ordered Hf0.5Zr0.5Br2Cl2 in P2 | MACE-MPA-0+D3(BJ) (machine-learned potential) | bulk modulus: 13 GPa
ordered MgGe0.5Si0.5N2 in P2_1 | MACE-MPA-0 (machine-learned potential) | bulk modulus: 155 GPa
ordered Hf0.5Zr0.5N in P-6m2 | GGA-PBEsol | bulk modulus: 274 GPa
SnGeSi2O8 in Immm | MACE-MPA-0+D3(BJ) (machine-learned potential) | bulk modulus: 246 GPa
Al4MoTi in P2/m | PET-OMat-S (machine-learned potential) | bulk modulus: 119 GPa
SnWTe4 in Imma | GGA-PBEsol | bulk modulus: 22 GPa
Li3Cl2Br in P3m1 | GGA-PBE | bulk modulus: 23 GPa
L12 Pd3Cu | MEAM (force field) | bulk modulus: 185 GPa
ordered CdS0.5Te0.5 in P3m1 | Stillinger-Weber (force field) | bulk modulus: 49 GPa
SnPb4MgSe6 in P2/m | PET-OMAD-S (machine-learned potential) | bulk modulus: 51 GPa
NiPtGeSi in Pmc2_1 | MACE-MPA-0 (machine-learned potential) | bulk modulus: 144 GPa
Co3Ti3Si2Ge in P-6 | MACE-MPA-0 (machine-learned potential) | bulk modulus: 186 GPa
InAlAsSb in Pmm2 | GGA-PBEsol | bulk modulus: 55 GPa
ScLaBiFeO6 in R3 | GGA-PBEsol (remark: not the ground state) | bulk modulus: 120 GPa
AlBP2 in P-4m2 | revPBE+D3 | bulk modulus: 113 GPa
InAlS3 in R3c | r²SCAN | bulk modulus: 91 GPa
Al3Th in P6_3/mmc | GGA-PBEsol | bulk modulus: 91 GPa
Cu3InO2 in R-3m | GGA-PBE | bulk modulus: 47 GPa
Ni2Fe in Pmmm | MACE-MPA-0 (machine-learned potential) | bulk modulus: 190 GPa
ZnCdSn2O6 in R3 | PBE+D3(BJ) | bulk modulus: 139 GPa
TaFe3 in Fm-3m | GGA-PBEsol | bulk modulus: 241 GPa
InTi4C2Sb in P-6m2 | PET-MAD-S 1.6 (machine-learned potential) | bulk modulus: 127 GPa
Cd2Zn8Te3S3Se4 in Pm | Stillinger-Weber (force field) | bulk modulus: 72 GPa
Ga2Al3P3As2 in Cm | PET-OMAD-S (machine-learned potential) | bulk modulus: 75 GPa
ordered In0.25Ga0.25Al0.5Sb in R3m | GGA-PBEsol | bulk modulus: 50 GPa
In3Y5O12 in P1 | GGA-PBEsol | bulk modulus: 154 GPa
Cu2NiCoMn4Sb4 in I-42m | MACE-MPA-0 (machine-learned potential) | bulk modulus: 82 GPa
sodium cuprate(III) in C2/m | GGA-PBE | bulk modulus: 63 GPa
ordered Cs0.5Li0.5AuS in C2/m | PET-OMat-S (machine-learned potential) | bulk modulus: 10 GPa
Hg3Zn3S4Se2 in P1 | PET-OMAD-S (machine-learned potential) | bulk modulus: 63 GPa
ordered CdSe0.5S0.5 in P4/mmm | MACE-MPA-0 (machine-learned potential) | bulk modulus: 64 GPa
ordered Cd0.2Zn0.8S0.6Te0.4 in R3m | PET-MAD-S 1.6 (machine-learned potential) | bulk modulus: 58 GPa